{"formula": "Sn5GeS3Se3", "case": "2D sheet", "xc": "HSE06", "remark": "doubtful: the step to a band edge, which was taken from another method's bands, may not hold here", "valence band maximum below the vacuum level [eV]": 4.60}
{"formula": "Ge9Si5", "sg": "Cm, no. 8", "case": "indium at the silicon position (In_Si) (site 2 of 5), 1 of 15 replaced", "xc": "LDA", "remark": "doubtful: it includes the strain energy of another functional's geometry", "substitution energy E_sub [eV]": 0.61}
{"formula": "GeSb2Se2Te2", "sg": "R3m", "case": "Ga substituting for Ge, 1 in 4", "xc": "rev-vdW-DF2", "a-axis lattice constant [angstrom]": 4.146, "lattice constant c [angstrom]": 39.67, "mean dopant-site bond length (CN = 3) [angstrom]": 2.668, "volumetric strain based on volume per atom [%]": -0.571}
{"formula": "NaAlSi (sodium aluminum silicide)", "sg": "P4/nmm, no. 129", "case": "germanium at the silicon position (Ge_Si), 1 of 8 replaced", "xc": "optB86b-vdW", "remark": "doubtful: it includes the strain energy of another functional's geometry", "substitution energy E_sub [eV]": -0.32}